Computed values

acidic Ge–Si hydrolysis (cluster: Ge(OH)3-SiH3, model for: SiGe, etchant: aq. H3O⁺), 3 extra explicit H2O, [etchant] = 1 M, dissociative mechanism
functional: r²SCAN-D4/SMD//B3LYP-D4
remark: this method missed its lab check; the change with temperature is unreliable; probably too high, as the hydronium must stay beside the bond; ωB97M-V's barriers for Ge and SiGe are far above those from measured etch rates
log10 of the reaction rate per bond in 1/s from the Eyring equation at 80 °C with 1 M etchant: -19.6
log10 of the reaction rate per bond in 1/s from the Eyring equation at 160 °C with 1 M etchant: -15.5

amorphous In-Ga-Zn oxide (In:Ga:Zn = 2:3:1), O atom (bonded to 1 In and 3 Ga at 1.86 to 2.31 Å), defect-free, quenched sample 8
functional: DFT (r2SCAN)
remark: such values missed their lab check; a learned potential made the glass
¹⁷O C_Q: 3.32 MHz
ηQ: 0.36

CH3CH2OH* → CH3CH2O* + H* on Ru(0001) at a precoverage of 1.3 COD per nm², 1.59 nm² cell, cod: 1,5-cyclooctadiene
functional: harmonic transition-state theory on rev-vdW-DF2
remark: this method missed its lab check on clean surfaces' barriers; any barrier to entering the layer is left out
log₁₀ of the reaction probability per gas-surface collision at 300 °C, without blocking by the layer: -1.3

diffusion of the interstitial N along the coincidence interface of Al3Sc(111) with N-terminated TiN(111), matched at 1:4 surface cells, rotated by 0°, TiN strained by -3.4% and -3.4%
functional: DFT (r2SCAN)
remark: this method missed its lab check; an idealized interface
[10-1] migration barrier: 0.32 eV
[-12-1] migration barrier: 0.32 eV
minimum migration barrier over directions, relative to the bulk value: -0.74 eV
migration barrier in the easiest direction minus the bulk's, plus the segregation energy: -0.97 eV

acetic acid adsorbed on fluorinated hexagonal La2O3(0001), with 15.0 F per nm², coverage 0.83 per nm², intact
functional: RPBE-D3//r²SCAN+rVV10
remark: not checked against measurements; one of several forms of this termination; the surface is metastable, as it has a lower form
E_ads (negative for stable adsorption): -0.87 eV

reaction Ir(Me-amd)(CO)2* → Ir(CO)2* + Me-amd* on Ir(111) precovered with 11.2 Al per nm², 1.61 nm² cell, Me-amd: N,N'-dimethylacetamidinate
functional: rev-vdW-DF2
remark: this method missed its lab check on clean surfaces' barriers; the surface itself rearranges; the search may have missed a lower arrangement of the layer; it binds differently on the clean surface
TS energy shift, covered minus clean surface, gas-referenced: -0.87 eV

MgO (magnesium oxide), Pd at the Mg position, total spin moment of 1 μB in the +1 charge state and 2 μB in the 0 charge state
functional: DD-r²SCAN
remark: such values missed their lab check
vertical transition energy for radiative electron capture, initial charge state +1: 4.02 eV
vertical photoionization energy for electron emission from charge state 0: 7.23 eV
photon energy of vertical emission on hole capture at charge 0, if radiative: 1.39 eV
vertical optical ionization energy, hole to the valence band, initial charge state +1: 4.60 eV

otherwise Cl-covered Si(001)-2×1, band of the symmetric Si-Cl stretch of Cl bonded to Si (mixed with the Si-Si stretch of SiH bonded to two Cl and Si; one mode per cell) at the reacting site after the step SiHCl3(g) → SiHCl2* + Cl* (at the two atoms of one dimer (bare Si and bare Si)), 2.4 nm² cell
functional: rev-vdW-DF2
remark: the product may have lower forms
harmonic frequency ω: 527 cm⁻¹

V_O + 2H defect close to the β-Ga2O3(-201)/amorphous SiO2 interface, 1.0 Å inside β-phase Ga2O3 from interface #1
functional: hybrid DFT (HSE06)
remark: one site in one model; the passivant doesn't stay bonded at the defect; its depth differs with its charge; not checked against measurements
total binding energy with respect to 2 isolated H atoms (positive = stable), with the charge state held at +2: 7.09 eV
binding energy (positive if bound) relative to 2 free H atoms (Fermi level at mid-gap of β-Ga2O3): 7.09 eV

wurtzite AlN with C and O substituting for 4.17% and 4.17% of the anions, respectively, Al48C2N44O2 cell at zero stress, uniform ferroelectric switching through the h-BN-like structure
functional: r²SCAN+rVV10
mean anion shift relative to the cation sublattice: 1.174 Å
effective charge of an anion over its travel: -2.97 e

(100)-oriented Ge slab with a 2×1 reconstruction and every dimer atom singly terminated by H, recoil ejection of GeH from the surface, COM kick to GeH along the outward normal, E_recoil = 8.04 eV, 3 Ge-Ge bonds to slab, group's Ge at depth 1.45 Å from topmost atom, A_cell = 1.28 nm², T = 0 K, one run
functional: r²SCAN molecular dynamics
force on GeH at 121.57 fs (positive back toward the surface): 0.87 eV/Å
force on GeH at 149.39 fs (positive back toward the surface): 0.55 eV/Å
force on GeH at 181.88 fs (positive back toward the surface): 0.28 eV/Å

non-defective Si–O bond near the monoclinic HfO2(001)/amorphous SiO2 interface, 0.6 Å into the amorphous SiO2 from interface 1, total charge 0, reaction: Si-O + a free H atom → Si• + H-O
functional: DFT (r2SCAN)
remark: one path at one site in one model; the bonds that change differ from those named; not checked against measurements
energy barrier from the initial state to the transition state: 0.47 eV
ETS − EFS: 0.46 eV
reaction energy ΔEr (EFS − EIS): 0.02 eV

gas-phase ligand exchange NbCp(CO)4 + AlH3 → NbH(CO)4 + AlH2Cp
functional: r²SCAN-D4//ωB97X-D3(BJ)
remark: not checked against measurements
ΔH_rxn at 298 K: 213.9 kJ mol⁻¹

reaction Al(CH3CH(CH2)CH3)3* → Al(CH3CH(CH2)CH3)2* + CH3CH(CH2)CH3* on Al/Sc-terminated Al3Sc(111) precovered with 2.5 (Cp) per nm², A = 2.03 nm²
functional: rev-vdW-DF2
remark: the surface itself rearranges
Al-C separation at the saddle point for the dissociating bond: 2.78 Å
absolute value of the transition-state imaginary frequency, frozen slab: 48 cm⁻¹
net QTAIM charge on the adsorbate in the transition state: -0.81 e
zero-point energy correction to the forward activation energy: 0.02 eV

yttrium- and cerium-doped Pca2_1 HfO2 with the two dopants on 6.25% and 3.12% of the cation sites respectively and 1.56% of the O sites vacant for charge compensation, σ = 0, single SQS configuration, Hf29Y2CeO63
functional: hybrid DFT (HSE06)
remark: not checked against measurements
theoretical band gap (counting any defect levels): 3.74 eV

ordered Hf0.5Zr0.5O2 [Pc], H interstitial defect next to La at the Hf position, polar orthorhombic phase, Hf and Zr in alternate (001) planes, charge +1, spin 1/2, about C1 symmetry, nucleus: Zr with 7 O at 2.02 to 2.30 Å, 4.01 Å from the atom with the most spin
functional: DD-PBE0 on HSE06 geometries
remark: a lower, rearranged state exists
⁹¹Zr nuclear quadrupole coupling constant (NQCC): 25.6 MHz
atomic spin population (Voronoi partitioning): 0.008 electrons

SrTiO3 in non-crystalline form, reaction Sr-O + H2 → Sr-H + H-O of one molecule with one Sr-O bond, at one 2.54 Å bond chosen for a low-lying TS, where the attacked Sr has 7 O neighbors and the leaving O has 1 Ti and 3 Sr, at 100°, 104° and 146° to the bond
functional: rev-vdW-DF2 on r²SCAN+rVV10 geometries
remark: barely checked against measurements; a learned potential made the glass; other bonds change too; probably about 0.2 eV too low, to judge by coupled cluster on molecules; the search is unsure in glasses with a metal; reducing the cations instead may be far more favourable; includes the molecule's move from another atom, where it may react more easily; the attacked bond doesn't fully break
activation energy Ea from the lowest-energy pre-reaction state at the bond: 0.27 eV

Co [P63/mmc], free-standing 3.96 nm thick (0001) film, 20 atomic layers, 300 K, current along [1-100]
functional: RPBE on rescaled PBEsol geometries
remark: not checked against measurements
ballistic conductance per unit width: 54.0 G₀/nm
ballistic conductance per unit cross-sectional area: 1.03 ×10¹⁵ S/m²
bulk-normalized ballistic conductance per area: 0.996
fraction of bulk conductivity at the same constant scattering time: 1.00
percentage of ballistic conductance carried by majority-spin electrons: 44 %

SiC (silicon carbide) [F-43m], interstitial Si at the Si core of the 90° Shockley partial, Burgers vector 1/6⟨112⟩, line along ⟨110⟩, glide plane (111), core structure: glide set, with the double-period reconstruction, one defect per 12.3 Å of line
functional: DFT (r2SCAN)
remark: this method missed its lab check in Si; the core shifts or is rebuilt, so it depends on the defects' spacing; an electronic state is unsure
defect–dislocation binding energy at EF = EV + 0.52 eV, positive for attraction: 3.05 eV
defect–dislocation binding energy at EF = EV + 1.72 eV, positive for attraction: 4.18 eV

fluorinated monoclinic HfO2(-111), with 18.3 F per nm², surface O atom (bonded to 2 Hf; 3.6 Å below the adsorbate-free surface's top heavy atom) beside intact adsorbed SiH(NMe2)3, coverage 0.76 per nm²
functional: r²SCAN+rVV10
remark: the surface is metastable, as it has a lower form; a bond of the surface opens
shortest O–Hf bond: 1.89 Å
longest O–Hf bond length: 1.97 Å

the reaction CH3CH(CH3)OH* → CH3CH(CH3)O* + H* on Mo(110) precovered with 3.6 PF3 per nm², 1.12 nm² cell
functional: rev-vdW-DF2
remark: this method missed its lab check on clean surfaces' barriers
activation energy from the adsorbed reactant: 0.44 eV
TS energy shift, covered minus clean surface, gas-referenced: -0.20 eV

the reaction Si2H6* + Cl* → SiH3SiH2* + HCl* on Si-terminated NbSi2(10-12) precovered with 9.1 Cl per nm², 1.53 nm² cell
functional: RPBE//rev-vdW-DF2
remark: the surface itself rearranges; the layer rearranges into a lower form than its reference; the layer rearranges into a higher form than its reference, and a lower one may exist; an adsorbed state may be short-lived; the layer has a lower arrangement that the search missed; the barrier may be too high, as the path starts above the reactants' lowest state; the search may have missed a lower arrangement of the layer; may include a further rebuilding of the surface
activation barrier for the back reaction starting from separately adsorbed products: 1.38 eV

wurtzite AlN with Mg on 8.33% of the cation sites and Hf on 8.33% of the cation sites, (0001) film at +3% biaxial strain, one quasi-random Al40Mg4Hf4N48 cell, lowest unconstrained path found for polarization reversal in 48 formula units
functional: HSE06 on r²SCAN+rVV10 geometries
remark: not checked against measurements
transition-state energy for polarization switching, relative to the initial polar state: 64.0 meV per formula unit

Ir at one Si site 5.1 Å deep in the Si-terminated C49-TiSi2(021) slab, axes a < c < b
functional: BEEF-vdW on rescaled rev-vdW-DF2 geometries
remark: the same calculation in rev-vdW-DF2 missed its lab check on pure metals; the real surface would probably be partly covered by its own adatoms
substitution energy of Ir for Si relative to bulk Ir and bulk Si: 0.19 eV